[B2GP-PLYP-D3(BJ)//ωB97X-D3(BJ)] gas-phase dissociative electron attachment e⁻ + MgCl(NMe2) → MgCl + NMe2⁻ (remark: not checked against measurements): thermochemical threshold energy at 0 K = 2.36 eV
[ωB97M-V//ωB97X-D3(BJ)] the gas-phase dissociative ionization e⁻ + Ta(CF3)Cl4 → TaCl4 + CF3⁺ + 2 e⁻ (remark: not checked against measurements): thermochemical threshold energy at 0 K = 11.02 eV